Calculated properties

r²SCAN gives Ba₄AlIr₂O₁₀ (space group Cmc2₁) a magnetic moment of 0.0 Bohr magnetons per atom.
r²SCAN predicts that Ti₅TaIr₂ (space group P4̄m2) has a magnetic moment of 0.0 Bohr magnetons per atom.
r²SCAN predicts that CuMgTi(PO₄)₃ (space group R3c) has a magnetic moment of 0.0 Bohr magnetons per atom.
r2SCAN+U predicts that SrFeNpO5 (space group C2/c) has a magnetic moment of 0.6 Bohr magnetons per atom.
r2SCAN+U predicts that BaMnP2O7 (space group P-1) has a magnetic moment of 0.0 Bohr magnetons per atom.
r²SCAN predicts that La₆Zn₂Ga (space group Fmmm) has a magnetic moment of 0.3 Bohr magnetons per atom.
r2SCAN+rVV10 predicts that NaAg₂IrCl₈ (space group P2/m) has a magnetic moment of 0.2 Bohr magnetons per atom.
r²SCAN gives HfMnGa (space group Amm2) a magnetic moment of 0.0 Bohr magnetons per atom.
r²SCAN gives Sc₂Mn₄Si₃C₃ (space group C2/c) a magnetic moment of 0.0 Bohr magnetons per atom.
r2SCAN+U gives Ti6O11 (space group P-1) a magnetic moment of 0.0 Bohr magnetons per atom.
r²SCAN gives Sc₂GaGe (space group Amm2) a magnetic moment of 0.0 Bohr magnetons per atom.
r2SCAN+U gives LiInWF₆ (space group C2/c) a magnetic moment of 0.2 Bohr magnetons per atom.